DFT results

DFT (PBEsol) predicts that Ca₃In₂O₆ (I4/mmm, no. 139) has a lowest photon energy hν with α ≥ 10 μm⁻¹ of 3.753 eV, a 589 nm reflectivity of 16.63 %, a RI at 589 nm of 2.352, a 589 nm extinction coefficient of 0.221, a RI at 193 nm of 2.205 and a 193 nm extinction coefficient of 1.339.
HSE06 hybrid DFT predicts that Fr3CsBrCl3 (Amm2) has a lowest photon energy hν with α ≥ 10 μm⁻¹ of 6.454 eV, a 589 nm reflectivity of 5.204 %, a RI at 589 nm of 1.591, a 589 nm extinction coefficient of 0.000, a RI at 193 nm of 1.915 and a 193 nm extinction coefficient of 0.144.
HSE06 hybrid DFT gives Sc₆TeO₁₂ (R3̄, no. 148) a lowest photon energy hν with α ≥ 10 μm⁻¹ of 6.581 eV, a 589 nm reflectivity of 10.47 %, a RI at 589 nm of 1.957, a 589 nm extinction coefficient of 0.000 and a RI at 193 nm of 2.484.
DFT (PBEsol) gives wolframite InTaO₄ (-2% biaxial strain in the (010) plane) a lowest photon energy hν with α ≥ 10 μm⁻¹ of 4.202 eV, a 589 nm reflectivity of 16.29 %, a RI at 589 nm of 2.354, a 589 nm extinction coefficient of 0.000, a RI at 193 nm of 2.017 and a 193 nm extinction coefficient of 1.546.